DFT results

SnPbC2Si8 (No. 1) by SevenNet-l3i5 (machine-learned potential) → volume 18.7 Å³/atom